Simulation summary

Al7S10 [R32]
functional: r²SCAN
formation energy from the elements: -1.21 eV atom⁻¹

MgTi3N4 [Cmmm]
functional: r²SCAN
formation energy from the elements: -1.77 eV atom⁻¹

tetragonal Ni12P5
functional: r²SCAN
formation energy from the elements: -0.48 eV atom⁻¹

NaGeAsS4 [Cmcm]
functional: r2SCAN+rVV10
formation energy from the elements: -0.47 eV atom⁻¹